DFT results

| compound | case | functional | remark | result |
|---|---|---|---|---|
| slab model of the monoclinic Hf0.5Zr0.5O2 (-111) surface (P21/c, free-standing, 6 cation layers) | Hf and Zr in alternate planes, bare, doped with 2 Nd for Hf and 1 O vacancy per 44 Å² cell, dopants in the middle layers | one-shot HSE06 on r²SCAN+rVV10 orbitals and geometries | not checked against measurements | solution energy (taking up hexagonal Nd2O3 and giving off monoclinic HfO2) 0.763 eV per Nd |
| free-standing TiO2(110) thin film (rutile, P42/mnm, 6 cation layers) | 2×1 cell, bare, doped with 2 Nd for Ti and 1 O vacancy per 38 Å² cell, dopants in the outermost cation layer | r²SCAN on r²SCAN+rVV10 geometries | not checked against measurements | solution energy (taking up hexagonal Nd2O3 and giving off rutile TiO2) 0.309 eV per Nd; change on doping in the vacuum-level step (face near the dopants minus far face) 0.08 eV |